{"compound": "α-cristobalite SiO2(101) surface with 4.9 single silanol groups per nm²", "system": "C atom (bonded to 3 H and Al; one of 2 alike) of intact adsorbed AlHMe2, coverage 0.61 per nm²", "method": "PBEsol ΔSCF on r²SCAN+rVV10 geometries", "remark": "its lab check passed, but had no case like this", "EB(C 1s) (adsorbate-free surface E_vac = 0, calibrated to one experimental line) [eV]": 288.70}